Computed values

Crystal & Symmetry & Method & Remark & Result \\
\hline
ScPt2Ga7 & I4/mmm & r2SCAN meta-GGA & metallic, and in good metals electrons carry most of the heat & K/G 2.42; longitudinal wave velocity 4.37 km s⁻¹; S-wave velocity VS 2.26 km s⁻¹; mean sound velocity vm 2.53 km s⁻¹; Debye temperature θD 291 K; glass limit of κ_lat 0.74 W/(m K) \\
CeRu2P2 & I4/mmm, No. 139 & r2SCAN meta-GGA & - & free-carrier plasma energy without interband screening 2.75 eV; minimum Drude plasma frequency over polarization directions 2.48 eV; position of the lowest plasmon resonance 17.42 eV; solar absorptance αs (opaque) 48 %; T_vis of a 10 nm film 22 %; hyperbolic spectral bandwidth Δ(ħω) 0.00 eV \\
FeAl3 & Cmcm, No. 63 & r2SCAN meta-GGA & - & Fe-site Vzz -1.40 ×10²¹ V/m²; EFG asymmetry parameter η at the Fe site 0.45 \\
Sc2ZrAl6 & P6/mmm & r2SCAN meta-GGA & - & average Bader volume per Sc atom 12.1 Å³; average Bader volume per Zr atom 16.6 Å³; average Bader volume per Al atom 20.3 Å³ \\
hexagonal Tb(OH)3 & - & r2SCAN shifted to the HSE06 gap & - & RI at 589 nm (polarization ⊥ c) 1.75; refractive index at 589 nm for light polarized along c 1.77 \\
YSc2MgO & P4/mmm & r2SCAN meta-GGA & - & Y 4d PDOS per atom integrated over occupied states 2.4; centre of gravity of the occupied Y 4d states with respect to the Fermi energy -1.49 eV; Sc 3d PDOS per atom integrated over occupied states 1.9; centre of gravity of the occupied Sc 3d states with respect to the Fermi energy -1.33 eV; O 2p PDOS per atom integrated over occupied states 4.9; centre of gravity of the occupied O 2p states with respect to the Fermi energy -6.50 eV \\
Ta2MoSi2 & P4/mbm & r2SCAN meta-GGA & - & optical absorption per unit volume of a small spherical particle in water between 400 and 700 nm 13 μm²/μm³; optical absorption per unit volume of a small spherical particle in water between 700 and 1350 nm 4.7 μm²/μm³ \\
Sr2MgCu4Ge3 & P-4m2, No. 115 & r2SCAN meta-GGA & - & Cu–Ge nearest-neighbor distance 2.45 Å; Mg–Cu nearest-neighbor distance 2.57 Å; Sr–Ge nearest-neighbor distance 3.24 Å \\
La8Ge3AsTe4 & R-3m, No. 166 & r2SCAN+rVV10 & - & calculated electronic band gap 0.00 eV \\
Mo2FePt & P4/mmm, No. 123 & r2SCAN meta-GGA & - & Fermi-level DOS projected onto Mo 4d orbitals (per eV per Mo atom) 0.68; Fermi-level DOS projected onto Fe 3d orbitals (per eV per Fe atom) 0.79; Fermi-level DOS projected onto Pt 5d orbitals (per eV per Pt atom) 0.36 \\
Li3Sm3ZrSe8 & R-3m, No. 166 & r2SCAN+rVV10 & - & enthalpy of formation -1.86 eV per atom \\
Y5Si2Sb2 & Cmce & r2SCAN+rVV10 & - & real part ε1 of the complex permittivity for 633 nm light 5.9; optical dielectric constant (imaginary part, 633 nm) 16 \\
Mg3Cu2Al & Fd-3m, No. 227 & r2SCAN meta-GGA & - & Cu 3d PDOS per atom integrated over occupied states 9.8; centre of gravity of the occupied Cu 3d states with respect to the Fermi energy -3.72 eV; Al 3p PDOS per atom integrated over occupied states 3.3; centre of gravity of the occupied Al 3p states with respect to the Fermi energy -3.41 eV \\
Li2FeGeO4 & Pmn2_1, No. 31 & r2SCAN+U & - & average volume per atom 10.9 Å^3/atom \\
Zr2Ag3Al2 & Cmmm, No. 65 & r2SCAN meta-GGA & - & optical absorption per unit volume of a small spherical particle in water between 400 and 700 nm 17 μm²/μm³; optical absorption per unit volume of a small spherical particle in water between 700 and 1350 nm 4.7 μm²/μm³ \\
KLiZrTe3 & P2_1/m, No. 11 & r2SCAN+rVV10 & - & average Bader volume per K atom 22.5 Å³; average Bader volume per Li atom 3.8 Å³; average Bader volume per Zr atom 15.3 Å³; average Bader volume per Te atom 48.2 Å³ \\